Simulation summary

(110)-oriented CsCl-type cobalt monoaluminide surface, film 6.0 angstroms in thickness
functional: DFT-PBE
density of states within about 0.2 eV of the Fermi energy: 0.846 states/eV per atom

Cu, (0001) film, about 8 Å thick, with Ru for the outermost Cu
functional: DFT-PBEsol
mean NN distance: 2.523 Å
thickness between the outermost atoms: 6.425 Å
shortest interatomic distance between a substituted site and the remainder of the film: 2.612 Å

fluorite-type CoSi2 (Fm-3m), neutral Si vacancy, 24-atom cell, Co-rich
functional: PET-OMat-S (machine-learned potential)
defect formation energy: 1.44 eV

(001)-oriented N5Ta4 surface (I4/m), film 8.5 angstroms in thickness
functional: DFT-PBEsol
mean NN distance: 2.054 Å
extent of the slab's atomic coordinates along the surface normal: 6.807 Å
shortest interatomic distance: 2.020 Å

diamond cubic Si (Fd-3m), (111) surface, 9.4 Å film, hydrogen-capped
functional: DFT-PBEsol
z_max − z_min of the non-H nuclei in the slab: 6.999 Å
minimum pair distance r_min (H atoms omitted): 2.344 Å

(010)-oriented hafnium zirconate surface (Pmmn), film 7.2 angstroms in thickness
functional: HSE06@PBE
calculated smallest valence-to-conduction band gap at the same k-point: 5.523 eV

BiSSbTe2 (Cm)
functional: DFT-r2SCAN
density ρ: 6.361 g/cm^3
mean NN distance: 2.895 Å
a-axis lattice constant: 20.98 Å
cell parameter along the b axis: 4.233 Å
unit-cell edge length c: 7.334 Å
cell angle beta (conventional cell): 97.74 deg

LiAsSe2 (C2/m), (110) surface, 21.6 Å film
functional: MACE-MPA-0 (machine-learned potential)
surface energy per unit area: 0.08 J/m^2

(101)-oriented AuTl2 surface (I4/mcm), film 11.4 angstroms in thickness
functional: DFT-PBE
surface energy per unit area: 0.26 J/m^2

Zr3NbN4 (I4/mmm), neutral Zr vacancy (site 3 of 3), 32-atom cell
functional: DFT-PBE
mean radial shift ⟨Δr⟩ of the defect's first neighbours (negative if inward): 0.058 Å
displacement d_max of the most displaced host atom: 0.129 Å

Ga12SbSe3Te8 (P3), large pair separation
functional: r2SCAN+D3(BJ)
minimum distance between the two antimony atoms: 6.334 Å

(11-20)-oriented AlAsInP surface (P3m1), film 6.2 angstroms in thickness
functional: HSE06@PBE
conduction band minimum below the vacuum level: 4.18 eV

yttrium hexaboride (Pm-3m), neutral boron vacancy, 28-atom cell, Y-rich growth conditions
functional: DFT-r2SCAN
defect formation energy: 2.39 eV

TiTaCo6 (P4/mmm)
functional: DFT-PBE
density of states within about 0.4 eV of the Fermi energy: 1.051 states/eV per atom
spin polarization ratio near the Fermi energy: -55.02 %
highest spin magnetic moment among all atomic sites: 1.073 Bohr magnetons

MoSi6W2 (Immm)
functional: PET-OMAD-S (machine-learned potential)
Hill-averaged shear modulus GH: 165.5 GPa
Young's modulus (Voigt–Reuss–Hill average): 393.3 GPa

Co2Ge6IrMn3 (Cmmm)
functional: DFT (LDA)
remark: doubtful: it includes the strain energy of another functional's geometry
energy relative to the composition-weighted average of MnCoGe2 and MnIrGe2 in their P6/mmm forms: -15.09 meV atom⁻¹

O4TaW (P-421m)
functional: SevenNet-l3i5 (machine-learned potential)
remark: doubtful: it relaxed to a cell whose proportions differ from the given one's by over 8%
Hill-averaged shear modulus GH: 71.76 GPa
Young's modulus (Voigt–Reuss–Hill average): 193.4 GPa
stiffness matrix element C11: 268.8 GPa
stiffness matrix element C12: 201.6 GPa
stiffness matrix element C13: 158.0 GPa
stiffness matrix element C33: 331.6 GPa

(11-20)-oriented AlGaN2 surface (P3m1), film 9.5 angstroms in thickness
functional: r2SCAN+D3(BJ)
ionisation energy: 6.06 eV

HfO16Ti6Zr (Pmmm)
functional: MACE-MPA-0 (machine-learned potential)
volume per atom: 11.3 Å³ per atom

(101)-oriented CuAl2-type iron distannide surface, film 8.1 angstroms in thickness
functional: DFT-PBEsol
remark: not the ground state
workfunction: 4.22 eV

strontium nitride chloride (R-3m), copper dopant on a strontium site, 1 out of 14
functional: PET-OMat-S (machine-learned potential)
ΔE_sub: 2.89 eV

BaIn4, (100) film, about 7 Å thick
functional: r2SCAN+rVV10
workfunction: 3.94 eV

marcasite-type RuSb2 (Pnnm), neutral Ru-on-Sb antisite, under +0.8% of biaxial strain in the (001) plane, 24-atom cell, Ru-rich
functional: DFT-PBE
defect formation energy: 2.96 eV

GeO8SiZr2 (I-4), neutral zirconium vacancy (site 2 of 2), 24-atom host supercell
functional: DFT-PBE
mean radial shift ⟨Δr⟩ of the defect's first neighbours (negative if inward): 0.138 Å
displacement d_max of the most displaced host atom: 0.292 Å

AsBa2O6Sb (P4/mmm)
functional: MACE-MPA-0 (machine-learned potential)
volume per atom: 14.8 Å³ per atom

(11-20)-oriented Hg4Te5Zn surface (R3m), film 4.5 angstroms in thickness
functional: DFT-PBEsol
ionisation energy: 5.09 eV

Nb3Ta (Fm-3m), zirconium dopant on a tantalum site, 1 out of 8
functional: SCAN
remark: doubtful: it includes the strain energy of another functional's geometry
ΔE_sub: 0.37 eV

Li2TaNbO6 (R3), neutral Li-on-Ta antisite, 40-atom cell
functional: HSEsol
remark: doubtful
calculated largest gap near EF: 1.902 eV

Cs2MnTe2 (C2/c), neutral tellurium vacancy, 30-atom host supercell
functional: DFT-r2SCAN
mean radial shift ⟨Δr⟩ of the defect's first neighbours (negative if inward): -0.304 Å
displacement d_max of the most displaced host atom: 0.356 Å

KHgAs (P63/mmc), (11-20) surface, 6.8 Å film
functional: DFT-PBEsol
conduction band minimum below the vacuum level: 3.72 eV

InN2Sc, film, in (11-20) orientation,, about 7 Å thick, with yttrium in place of the outermost scandium
functional: RPBE
ionisation energy: 3.99 eV

SbGaSe2Te, sheet
functional: r2SCAN+rVV10
remark: doubtful
conduction band minimum below the vacuum level: 4.28 eV